First-principles data

According to HSE06 hybrid DFT, monoclinic CaPb₃Ge₂O₈ in C2 has a shortest Ca nearest-neighbour distance of 2.370 Å and a maximum distance from Ca to its first-shell neighbors of 2.504 Å.

At the r2SCAN meta-GGA level, monoclinic SrCaPd₂Al₄Si₂ in C2 shows a shortest Ca nearest-neighbour distance of 3.169 Å and a maximum distance from Ca to its first-shell neighbors of 3.583 Å.